Computed values

## RbAuC2N2 (R-3), (0001) biaxial strain, ε = +1.6%
PBE results
strain perpendicular to the (0001) plane: -1.143 %

## ordered WS0.25Se1.75 (P3m1), (0001) biaxial strain, ε = -2.4%
PBE+D3(BJ) results
strain perpendicular to the (0001) plane: 0.930 %

## ReSSe (P-3m1), (0001) biaxial strain, ε = +1%
r2SCAN+D3(BJ) results
strain perpendicular to the (0001) plane: -0.999 %

## A-type lutetium sesquioxide, (0001) biaxial strain, ε = -0.75%
PBEsol results
strain perpendicular to the (0001) plane: 0.840 %